Crystal  Case  Method  Remark  Binding energy E_b of the rhodium 3d5/2 level with respect to the Fermi energy after calibration to one experimental line [eV]  Rh 3d5/2 chemical shift referenced to the substrate's own Rh 3d5/2 line [eV]
clean (111) surface of rhodium  surface Rh atom (bonded to H and 9 Rh, and to Si of the adsorbate; 0.1 Å above the adsorbate-free surface's top heavy atom; one of 2 alike) beside reacted SiH2(NMe2)2 (split into C4H12N2Si (on Rh) and 2 × H (on Rh)), adsorbed at an areal density of 1.01/nm²  PBEsol ΔSCF on r2SCAN+rVV10 geometries  its lab check passed, but had no case like this; other products may be lower  307.00  -0.22